| Compound | Symmetry | Case | Theory | Remark | Result |
|---|---|---|---|---|---|
| ZrTi2Se6 | P-3m1, No. 164 | uniaxially strained by -3.6% along [1-100], zero transverse strain | rVV10 | - | calculated band-gap energy 0.00 eV |
| GaAl3N2P2 | P3m1, No. 156 | - | HISS | without LO-TO splitting | highest-frequency Γ mode without LO–TO splitting 767 cm-1 |
| GaAl3N3As | P3m1 | - | BEEF-vdW | - | volume per atom 13.6 Å³/atom |
| AgNi4Sn | F-43m, No. 216 | with the lattice vectors of AgCu4Sn | TM | - | density of electronic states g(E) within roughly 0.2 eV on either side of the Fermi level 1.148 states/eV per atom |
| In4PAs2Sb | R3m, No. 160 | - | DFT (PBEsol) | - | volume per atom 29.1 Å³/atom |
| GaAlB2N4 | Pm, No. 6 | under biaxial strain of +3% in the (010) plane | r2SCAN meta-GGA | - | calculated band-gap energy 3.81 eV |
| Al4As3Sb | P3m1, No. 156 | - | SG4 | without LO-TO splitting | highest-frequency Γ mode without LO–TO splitting 377 cm-1 |
| BaSrBiAsO6 | R3, No. 146 | - | HISS+SOC | - | calculated minimum direct band gap 4.150 eV |